DFT results

* Pt(MeCp)Me3 adsorbed on amorphous InGaZnO4 with 6.9 OH per nm², non-dissociative adsorption, θ = 0.86 nm⁻²: r²SCAN+rVV10 (remark: partly dissociated, with a bond stretched by over 18%; one small patch, and a learned potential made the glass; the surface is metastable, as it has a lower form; a bond of the surface opens) shortest bond from adsorbate Pt to surface O 2.23 Å, shortest bond from adsorbate C to surface Zn 2.23 Å, largest change in Pt-C bond length on adsorption 1.534 Å, largest change in C-C bond length on adsorption -0.050 Å